{"compound": "TiRuNb2O8", "space_group": "C222", "method": "MACE-MPA-0 (machine-learned potential)", "remark": "doubtful: the cell and its end members may not have kept one structure", "alloy formation enthalpy from the I-4m2 parent compounds TiNbO4 and RuNbO4 [meV atom⁻¹]": -11.28}